orthorhombic LaSn2Sb2 (space group Cmcm)
functional: r²SCAN+rVV10
states at Fermi level with spin-orbit coupling: 0.32 per eV per atom

rhombohedral Zn3SnSb3 (space group R-3)
functional: r²SCAN+rVV10
states at Fermi level with spin-orbit coupling: 0.29 per eV per atom

TaSnSb (space group Fddd)
functional: r²SCAN
states at Fermi level with spin-orbit coupling: 0.41 per eV per atom

cubic ErAu2In (space group Fm-3m)
functional: r²SCAN
states at Fermi level with spin-orbit coupling: 0.37 per eV per atom

tetragonal Ag3SbSe4 (space group I-42m)
functional: r²SCAN+rVV10
states at Fermi level with spin-orbit coupling: 0.00 per eV per atom

MgHfCoNi (space group F-43m)
functional: r²SCAN
states at Fermi level with spin-orbit coupling: 0.40 per eV per atom
cohesive energy with spin-orbit coupling: 4.49 eV/atom

NaCuScTe3 (space group P21/m)
functional: r²SCAN+rVV10
states at Fermi level with spin-orbit coupling: 0.34 per eV per atom

triclinic Sb17S27 (space group P1)
functional: r²SCAN+rVV10
states at Fermi level with spin-orbit coupling: 0.16 per eV per atom

orthorhombic Ba3CaSb2 (space group Immm)
functional: r²SCAN+rVV10
states at Fermi level with spin-orbit coupling: 0.36 per eV per atom

tetragonal BaRuSn3 (space group I4mm)
functional: r²SCAN
states at Fermi level with spin-orbit coupling: 0.77 per eV per atom

monoclinic Sc3Hf2NbN6 (space group C2/m)
functional: r²SCAN
states at Fermi level with spin-orbit coupling: 0.32 per eV per atom
cohesive energy with spin-orbit coupling: 6.91 eV/atom

Au2ZnIn (space group Pmmn)
functional: r²SCAN
states at Fermi level with spin-orbit coupling: 0.32 per eV per atom

monoclinic Zr2AuZn2 (space group C2/m)
functional: r²SCAN
states at Fermi level with spin-orbit coupling: 0.75 per eV per atom

WPt5 (space group P-62m)
functional: r²SCAN
states at Fermi level with spin-orbit coupling: 1.01 per eV per atom
cohesive energy with spin-orbit coupling: 5.71 eV/atom

YIrCu (space group Imma)
functional: r²SCAN
states at Fermi level with spin-orbit coupling: 0.45 per eV per atom
cohesive energy with spin-orbit coupling: 5.39 eV/atom

tetragonal Ru2PtAl3 (space group P4/mmm)
functional: r²SCAN
states at Fermi level with spin-orbit coupling: 0.39 per eV per atom
cohesive energy with spin-orbit coupling: 5.57 eV/atom

tetragonal Ti2MnPdPt2Al2 (space group P-4m2)
functional: r²SCAN
states at Fermi level with spin-orbit coupling: 0.52 per eV per atom

orthorhombic Y3Cu4Sn4 (space group Immm)
functional: r²SCAN
states at Fermi level with spin-orbit coupling: 0.19 per eV per atom

tetragonal Ba2PtAgN (space group P4/mmm)
functional: r²SCAN+rVV10
states at Fermi level with spin-orbit coupling: 0.38 per eV per atom

tetragonal ScHfGa2 (space group P4/mmm)
functional: r²SCAN
states at Fermi level with spin-orbit coupling: 0.63 per eV per atom

orthorhombic Ca5Ir (space group Pnma)
functional: r²SCAN
states at Fermi level with spin-orbit coupling: 0.64 per eV per atom
cohesive energy with spin-orbit coupling: 3.02 eV/atom

Pd8AuBi2 (space group C2/m)
functional: r²SCAN
states at Fermi level with spin-orbit coupling: 0.43 per eV per atom

cubic Ba2MnTaS6 (space group Fm-3m)
functional: r²SCAN
states at Fermi level with spin-orbit coupling: 0.35 per eV per atom

LaNiPdSn2 (space group P4/nmm)
functional: r²SCAN
states at Fermi level with spin-orbit coupling: 0.60 per eV per atom